Simulation summary

vdW-DF2 predicts that atomic O adsorbed on bare β-Mo2N(001) (coverage 0.69 per nm²) (remark: the surface is metastable, as it has a lower form) has a length of the shortest adsorbate-to-surface O-Mo bond of 2.03 Å.
ωB97M-V//ωB97X-D3(BJ) predicts that the bimolecular gas-phase exchange TaF$_{5}$ + BH$_{3}$ → TaHF$_{4}$ + BH$_{2}$F (remark: not checked against measurements) has an enthalpy change of the reaction at 298 K of 20.4 kJ mol⁻¹, a Gibbs free energy of the products relative to the reactants at 100 °C and 1 bar of 11.2 kJ mol⁻¹, a Gibbs free energy of the products relative to the reactants at 200 °C and 1 bar of 8.8 kJ mol⁻¹, a Gibbs free energy of the products relative to the reactants at 300 °C and 1 bar of 6.5 kJ mol⁻¹ and a Gibbs free energy of the products relative to the reactants at 400 °C and 1 bar of 4.2 kJ mol⁻¹.
PBEsol on HSE06 geometries gives a defect pair of a B substitutional and a Fe interstitial defect ($\mathrm{B_{Si}}$–$\mathrm{Fe_{i}}$) in diamond cubic Si (Fd$\bar{3}$m, no. 227) (charge 0, spin 3/2, about C3v symmetry) a total spin-up minus spin-down population of the B atoms of 0.07 electrons, a total spin-up minus spin-down population of the Fe atoms of 2.14 electrons and a total spin-up minus spin-down population of the Si atoms of 0.79 electrons.
r2SCAN meta-GGA predicts that cobalt impurity at the CSL Σ5 (210)[001] symmetric tilt boundary in fcc copper (substituting on the most open Cu site, one solute atom per 0.86 nm²) (remark: this method missed its lab check) has a segregation energy relative to a substitutional site in bulk Cu (negative = favorable segregation) of 0.00 eV.